Ba2Fe2O5 (dibarium ferrite) (P4/mmm, #123), AFM ↑↑↓↓; r²SCAN (remark: doubtful); total energy with respect to the ferromagnetically initialised state -100.8 meV per Fe atom
FeCaTeO6 (P312, #149), ++− spin pattern; LDA+U (remark: doubtful); total energy with respect to the ferromagnetically initialised state 3.570 meV per Fe atom